Calculated properties

single Ag atom adsorbed on the bare (-111) surface of monoclinic HfO2 | transition-state theory on r²SCAN+rVV10 (remark: this method missed its lab check on barriers) | rate per path of hopping in the second easiest direction (25 °C): 3.9e+06 s⁻¹ | rate per path of hopping in the second easiest direction (100 °C): 5.9e+07 s⁻¹ | rate per path of hopping in the second easiest direction (250 °C): 1.3e+09 s⁻¹ | rate per path of hopping in the second easiest direction (400 °C): 7.3e+09 s⁻¹
individual C atom on the (110) surface of Al | transition-state theory on r²SCAN+rVV10 (remark: this method missed its lab check on barriers; the prefactor is assumed, and may be tenfold off) | rate per path of hopping in the second easiest direction (25 °C): 8.8 s⁻¹ | rate per path of hopping in the second easiest direction (100 °C): 2600 s⁻¹ | rate per path of hopping in the second easiest direction (250 °C): 1.9e+06 s⁻¹ | rate per path of hopping in the second easiest direction (400 °C): 7.9e+07 s⁻¹
single Bi adatom on clean GaN(10-10) | transition-state theory on HSE06//r²SCAN+rVV10 with r²SCAN+rVV10's prefactor (remark: the same calculation in r2SCAN+rVV10 missed its lab check on barriers; assumes that the spin changes freely along the path) | rate per path of hopping in the second easiest direction (25 °C): 1.4e-12 s⁻¹ | rate per path of hopping in the second easiest direction (100 °C): 1.4e-07 s⁻¹ | rate per path of hopping in the second easiest direction (250 °C): 0.071 s⁻¹ | rate per path of hopping in the second easiest direction (400 °C): 100 s⁻¹
individual Si atom on the (110) surface of Ag | transition-state theory on RPBE with r²SCAN+rVV10's prefactor (remark: the same calculation in r2SCAN+rVV10 missed its lab check on barriers) | rate per path of hopping in the second easiest direction (25 °C): 1.2e-06 s⁻¹ | rate per path of hopping in the second easiest direction (100 °C): 0.0059 s⁻¹ | rate per path of hopping in the second easiest direction (250 °C): 98 s⁻¹ | rate per path of hopping in the second easiest direction (400 °C): 21000 s⁻¹